Calculated properties

Task: estimate the r²SCAN result for L21 Ni2MnGe.
Answer: net magnetization 1.1 Bohr magnetons per atom

Q: What does PW91 give for Sn5Si3 (P3m1) (-1.5% biaxial strain in the (0001) plane)?
A: The calculated Eg is 0.0 eV.